formula	space group	case	theory	remark	change in work of separation per V solute atom vs. the undoped crystal, without surface relaxation [eV]	maximum traction under rigid separation [GPa]	relative change in cohesive strength (peak traction) vs. the pure crystal [%]
Mo	Im-3m	(100) cleavage through a layer of substitutional V on Mo sites, 2.52 V per nm² or 1 per 4 primitive cells of the plane, neutral cell, cut between atomic planes 1.58 Å apart	r2SCAN meta-GGA	not checked against measurements; r2SCAN probably overstates the clean faces' magnetism	-0.44	43.2	0.8